AuCu3Sn4 (No. 12) by r2SCAN → shortest distance from Sn to its first shell of neighbours 2.666 Å, longest distance from Sn to its first shell of neighbours 2.812 Å